Simulation summary

Within HSE06, S migration by the vacancy mechanism in zinc-blende GaAs (F-43m) (path: the lowest for long-range travel, on As's site, paired with a vacancy of As, charge -2) (remark: a rival form or path lies close; the same calculation in r2SCAN missed its lab check) is found to have a lowest principal value of the saddle's elastic dipole less the ground state's orientation average (positive if it expands the crystal) of -22.5 eV, a middle principal value of the saddle's elastic dipole less the ground state's orientation average (positive if it expands the crystal) of 1.6 eV and a highest principal value of the saddle's elastic dipole less the ground state's orientation average (positive if it expands the crystal) of 5.5 eV.
Within r2SCAN, B at the Mo(110)/β-Si3N4(0001) coincidence interface (1 solute per 1.05 nm², 15:2 surface unit cell match, twist angle 19.5°, Si3N4 strain 3.6% and 1.5%) (remark: not checked against measurements; an idealized interface, with no sites tried inside the Si3N4) is found to have a segregation energy from an interstitial site in bulk Mo (negative if bound) (most stable site) of -2.08 eV.